{"formula": "gaseous NbS", "case": "name: niobium monosulfide", "xc": "ωB97M-V//ωB97X-D3(BJ)", "remark": "a ground state's spin is unsure; spin-contaminated", "Nb-centred 5s character of the orbital holding the additional electron in the structurally relaxed anion [%]": 81, "excess-electron orbital weight outside the occupied free-atom shells (relaxed anion) [%]": 13, "RMS radius of the excess-electron orbital in the relaxed anion [Å]": 2.5}